RPBE//r2SCAN+rVV10 run on HBr/α-Al2O3(0001) adsorption system (0.7 molecules nm⁻², initially clean surface), reaction HBr(g) → HBr(surface, split or whole), simulation cell with a 1.37 nm² cross-section parallel to the surface (remark: not checked against measurements) finished: average ΔE of reaction over the coverage range from zero to the present coverage = -1.79 eV
LAK ΔSCF on r2SCAN geometries run on TiN(001)–amorphous HfO2–TiN(001) junction with O added at an areal density of 5.2 nm⁻², N atom (bonded to 5 Ti at 2.07 to 2.18 Å; 2.7 Å from the defect's centre; in the electrode's outer plane) at Ti on Hf's site (2.6 Å into the amorphous HfO2 from the electrode's outer plane) in a stack (remark: atoms' shifts narrowly missed their lab check; one small model of the interface; the stack has a lower, rebuilt form) finished: N 1s core-level binding energy referenced to E_F and calibrated against one experimental peak = 396.40 eV, N 1s core-electron binding energy (CEBE) minus its mean inside the electrode without the defect = -0.83 eV
PBE0-D3(BJ)//ωB97X-D3(BJ) run on the gas-phase dissociative electron attachment e⁻ + ZnCl(dmae) → ZnCl⁻ + dmae, dmae: 2-dimethylaminoethoxo (remark: not checked against measurements) finished: thermodynamic threshold energy at 0 K = 1.91 eV
transition-state theory on optB88-vdW//r2SCAN+rVV10 run on H-passivated Si(110) with a single H bonded to every outermost Si atom, MoO2Cl2 adsorbed, A = 1.25 nm², P = 10 Pa (remark: not checked against measurements) finished: log10 of the equilibrium site occupancy (fraction of sites) by the intact molecule at 250 °C, neglecting reactions = -8.8
DFT-HSE06 run on 4H-SiC [P63mc], As on Si's site next to a vacancy of Si, 4H polytype, charge -1, spin 1, on the quasi-cubic site of Si and the quasi-cubic site of Si, about C1 symmetry, nucleus: C with 3 Si at 1.83 to 1.85 Å, 3.4 Å from the atom with the most spin finished: A_iso(¹³C) = 62.8 MHz, dipolar ¹³C hyperfine coupling constant T (A∥ = a_iso + 2T) = 28.5 MHz, spin-up minus spin-down electron count in the atom's Voronoi cell = 0.662 electrons, spin-up minus spin-down s occupation in the atom's PAW sphere = 0.029 electrons, l = 1 component of the spin population in the atom's PAW sphere = 0.327 electrons
r2SCAN+rVV10 run on (110)-oriented TiO2/SiO2 superlattice in the rutile structure, 1 and 3 cation planes in turn, stress-free, space group Pmm2 (remark: not checked against measurements) finished: theoretical band-gap energy = 1.63 eV
RPBE ΔSCF on r2SCAN+rVV10 geometries run on TiN(111) with a mixed O/OH termination (O:OH = 2:1) filling all sites of the next N layer, surface Ti atom (bonded to 3 O, and to 3 O of the adsorbate; 0.9 Å above the adsorbate-free surface's top heavy atom) beside intact adsorbed O3, surface coverage 1.08 nm⁻² (remark: its lab check passed, but had no case like this; an idealized termination; at best metastable, as a reacted form is lower; a bond of the surface opens) finished: ΔE_B(Ti 2p3/2) relative to the substrate line = 1.29 eV
r2SCAN+rVV10 run on one K atom on suspended single-layer 1H-WSe2 containing one W vacancy, at the site where it settles coming from above finished: net Bader charge of K = 0.88 e, local magnetic moment on the K atom from Hirshfeld partitioning = 0.00 μB, net spin moment = 1 μB, nearest-neighbor K–Se distance = 3.14 Å